CaAg3Si2 (space group Cmmm) / PBEsol / lowest optical phonon at the zone centre (negative if imaginary): 50.56 cm⁻¹
cubic ScZrIr₂ (space group Fm3̄m, no. 225) / SevenNet-l3i5 (machine-learned potential) / lowest optical phonon at the zone centre (negative if imaginary): -44.75 cm⁻¹
triclinic NaS (space group P1̄, no. 2) / PBEsol / lowest optical phonon at the zone centre (negative if imaginary): 109.2 cm⁻¹ / mean lattice thermal conductivity at 300 K: 1.831 W/(m K) / mean lattice thermal conductivity at 300 K with a single isotope of each element: 1.832 W/(m K)
rhombohedral Sr₂AsCl (space group R3̄m, no. 166), +2% biaxial strain parallel to (0001) / LDA / lowest optical phonon at the zone centre (negative if imaginary): 100.3 cm⁻¹
BaGa3Mg (space group I4mm) / PBEsol / lowest optical phonon at the zone centre (negative if imaginary): 48.88 cm⁻¹
hexagonal SrAgSb (space group P6̄m2, no. 187) / MACE-MPA-0 (machine-learned potential) / lowest optical phonon at the zone centre (negative if imaginary): 62.16 cm⁻¹
cubic CaPbF₆ (space group Fm3̄m, no. 225), at a pressure of 8 GPa / BLYP / lowest optical phonon at the zone centre (negative if imaginary): -105.7 cm⁻¹ / mean electronic relative permittivity: 2.111 / long-wavelength refractive index (mean over directions): 1.453 / birefringence (extraordinary less ordinary index): 0.000
monoclinic Sr₂SiO₄ (space group P2₁/m, no. 11) / MACE-MPA-0 (machine-learned potential) / lowest optical phonon at the zone centre (negative if imaginary): -45.52 cm⁻¹
tetragonal Ag₅Al (space group P4/mmm, no. 123), at a pressure of 3 GPa / PBEsol / lowest optical phonon at the zone centre (negative if imaginary): 61.95 cm⁻¹
orthorhombic BeSiP₂ (space group Pna2₁, no. 33) / HSE06 / lowest optical phonon at the zone centre (negative if imaginary): 137.1 cm⁻¹
orthorhombic Nb₆Cu₃Ag (space group Amm2, no. 38), -2.25% biaxial strain in (010), no Poisson relaxation / PET-OMat-S (machine-learned potential) / lowest optical phonon at the zone centre (negative if imaginary): 42.85 cm⁻¹
B2 PdIn, ε_[111] = +0.75%, uniaxial / r2SCAN / lowest optical phonon at the zone centre (negative if imaginary): 133.0 cm⁻¹
cubic TiNb₃C₄ (space group Pm3̄m, no. 221), in the unit cell of Nb₃CrC₄ / LDA / lowest optical phonon at the zone centre (negative if imaginary): 227.6 cm⁻¹
rock-salt InN (space group Fm-3m), -1.5% uniaxial strain along [110] / GFN1-xTB (tight binding) / lowest optical phonon at the zone centre (negative if imaginary): 251.5 cm⁻¹
rock salt ScN (space group Fm3̄m, no. 225), ε_[111] = +4.5%, uniaxial / PBEsol / lowest optical phonon at the zone centre (negative if imaginary): 266.2 cm⁻¹
In2Sb (space group P63/mmc), on the lattice of In2Bi / MACE-MPA-0 (machine-learned potential) / lowest optical phonon at the zone centre (negative if imaginary): -27.94 cm⁻¹